First-principles data

formula, symmetry, system, method, result, expt.
tetragonal LiAu₃, No. 139, -, PBE, DOS within ~0.2 eV of E_F 0.241 states/eV per atom; average band velocity magnitude at E_F 10.66 10⁵ m/s, -
tetragonal Ba₂FeTaO₆ (barium iron tantalate), No. 123, -, LAK, DOS within ~0.2 eV of E_F 0.069 states/eV per atom; spin polarisation near the Fermi level -45.77 %; highest spin moment of any atom 4.150 μ_B, -
fluorite-type PtGa₂, -, at the lattice parameters of PtAl₂, PW91, DOS within ~0.2 eV of E_F 0.399 states/eV per atom; average band velocity magnitude at E_F 10.23 10⁵ m/s, -
W4CS, I-4m2, -, AM05, DOS within ~0.2 eV of E_F 0.589 states/eV per atom, -
rock-salt lanthanum monosulfide, No. 225, 1 GPa, PBE, DOS within ~0.2 eV of E_F 0.458 states/eV per atom; average band velocity magnitude at E_F 8.735 10⁵ m/s, -
CsCl-type YMg, -, -, PBEsol, DOS within ~0.2 eV of E_F 1.260 states/eV per atom; average band velocity magnitude at E_F 3.026 10⁵ m/s; Voigt–Reuss–Hill shear modulus 21.20 GPa; Hill Young's modulus E_H 54.71 GPa; elastic stiffness c11 53.95 GPa; elastic stiffness c12 38.34 GPa, "shear modulus = 26.8 GPa (Voigt average from measured stiffnesses), C11 = 53.3 GPa, C12 = 36.4 GPa"
tetragonal Fe₃Ni₂Co₃Ga₂, No. 99, -, RPBE, DOS within ~0.2 eV of E_F 0.720 states/eV per atom; spin polarisation near the Fermi level -44.55 %; highest spin moment of any atom 2.923 μ_B, -
orthorhombic Mo₂RuCoSi₂, No. 47, +1.2% biaxial strain parallel to (001), BLYP, DOS within ~0.2 eV of E_F 0.683 states/eV per atom, -